Computed values

H-phase Ti$_2$AlC, species: O2; r2SCAN meta-GGA; negative of the reaction energy for O$_2$ uptake: 10.47 eV per molecule; first-step gravimetric O$_2$ capacity: 25.7 %
tetragonal YIr$_2$Si$_2$ in I4/mmm, no. 139, species: O2; r2SCAN meta-GGA; negative of the reaction energy for O$_2$ uptake: 9.04 eV per molecule; first-step gravimetric O$_2$ capacity: 5.6 %
rhombohedral ScHfN$_2$ in R$\bar{3}$m, no. 166, species: O2; r2SCAN meta-GGA; negative of the reaction energy for O$_2$ uptake: 9.18 eV per molecule; first-step gravimetric O$_2$ capacity: 1.3 %
orthorhombic La$_4$Pd$_3$Sn in Pmm2, no. 25, species: O2; r2SCAN meta-GGA; negative of the reaction energy for O$_2$ uptake: 11.53 eV per molecule; first-step gravimetric O$_2$ capacity: 0.6 %
orthorhombic Ni$_8$GaAs$_2$ in Immm, no. 71, species: O2; r2SCAN+rVV10; negative of the reaction energy for O$_2$ uptake: 5.53 eV per molecule; first-step gravimetric O$_2$ capacity: 3.5 %
cubic ZrNiPb in F$\bar{4}$3m, no. 216, species: O2; r2SCAN+rVV10; negative of the reaction energy for O$_2$ uptake: 10.02 eV per molecule; first-step gravimetric O$_2$ capacity: 6.0 %
orthorhombic TaWB$_2$ in Amm2, no. 38, species: O2; r2SCAN meta-GGA; negative of the reaction energy for O$_2$ uptake: 7.89 eV per molecule; first-step gravimetric O$_2$ capacity: 16.6 %
hexagonal HfRe$_2$ in P6$_3$/mmc, no. 194, species: O2; r2SCAN meta-GGA; negative of the reaction energy for O$_2$ uptake: 10.33 eV per molecule; first-step gravimetric O$_2$ capacity: 3.4 %
cubic HoRuGa$_3$ in Pm$\bar{3}$m, no. 221, species: O2; r2SCAN+rVV10; negative of the reaction energy for O$_2$ uptake: 11.41 eV per molecule; first-step gravimetric O$_2$ capacity: 1.7 %
tetragonal NbGeSb in P4/nmm, no. 129, species: O2; r2SCAN meta-GGA; negative of the reaction energy for O$_2$ uptake: 7.26 eV per molecule; first-step gravimetric O$_2$ capacity: 11.1 %
monoclinic La$_3$PtSn$_3$ in C2/m, no. 12, species: O2; r2SCAN meta-GGA; negative of the reaction energy for O$_2$ uptake: 10.57 eV per molecule; first-step gravimetric O$_2$ capacity: 1.3 %
NbSi in Cmcm, species: O2; r2SCAN meta-GGA; negative of the reaction energy for O$_2$ uptake: 8.76 eV per molecule; first-step gravimetric O$_2$ capacity: 10.6 %
Pr3Ni in Pnma, species: O2; r2SCAN meta-GGA; negative of the reaction energy for O$_2$ uptake: 11.78 eV per molecule; first-step gravimetric O$_2$ capacity: 2.5 %
tetragonal HoTiGe in P4/nmm, no. 129, species: O2; r2SCAN meta-GGA; negative of the reaction energy for O$_2$ uptake: 12.23 eV per molecule; first-step gravimetric O$_2$ capacity: 3.9 %
D024 HfPd3 in P63/mmc, species: O2; r2SCAN meta-GGA; negative of the reaction energy for O$_2$ uptake: 8.35 eV per molecule; first-step gravimetric O$_2$ capacity: 2.6 %
L12 Pd3Sn in Pm-3m, species: O2; r2SCAN meta-GGA; negative of the reaction energy for O$_2$ uptake: 3.79 eV per molecule; first-step gravimetric O$_2$ capacity: 2.9 %
Sc5Si3 in P63/mcm, species: O2; r2SCAN meta-GGA; negative of the reaction energy for O$_2$ uptake: 12.02 eV per molecule; first-step gravimetric O$_2$ capacity: 15.5 %
alpha-WB in I41/amd, species: O2; r2SCAN meta-GGA; negative of the reaction energy for O$_2$ uptake: 7.52 eV per molecule; first-step gravimetric O$_2$ capacity: 6.2 %
orthorhombic Sc$_2$Nb$_3$Si$_3$ in Amm2, no. 38, species: O2; r2SCAN meta-GGA; negative of the reaction energy for O$_2$ uptake: 12.49 eV per molecule; first-step gravimetric O$_2$ capacity: 4.8 %
HfMoN in P4/nmm, species: O2; r2SCAN meta-GGA; negative of the reaction energy for O$_2$ uptake: 8.96 eV per molecule; first-step gravimetric O$_2$ capacity: 2.8 %